Calculated properties

We ran AMSET without the carriers' screening of phonons (r²SCAN's bands fitted to HSE06's, with spin-orbit coupling) on SrSCl (Immm) and found that its relative contribution of polar optical phonons to hole scattering in the pure crystal at 600 K is 94 %, its ratio of the maximum p-type power factor along the best axis to the worst-axis power factor at the same carrier concentration (AMSET, 600 K) is 486.8, its AMSET best-axis power factor S²σ at optimal hole doping at 600 K is 4.0 μW/(cm K²), its AMSET electrical conductivity at 600 K for a hole concentration of 10¹⁹ cm⁻³ is 1 S/cm and its hole drift mobility μ computed using AMSET at a carrier density of 10¹⁹ cm⁻³ and 600 K is 1 cm2/V·s.